First-principles data

Task: estimate the r²SCAN+rVV10 result for a surface Hf atom (bonded to 6 O, and to N of the adsorbate; 0.9 Å below the adsorbate-free surface's top heavy atom) beside the adsorbed product of the step O-H* + Hf(NMe2)4 → O-Hf(NMe2)3* + HNMe2 on hydroxylated m-HfO2(001) slab with 7.6 bridge-bonded OH per nm² of surface (surface concentration Γ = 0.95 nm⁻²) (remark: the product may have lower forms).
Answer: min. Hf-O bond distance 2.01 angstrom, largest bonded Hf–O distance 2.44 angstrom and surface–adsorbate Hf–N bond length 2.44 angstrom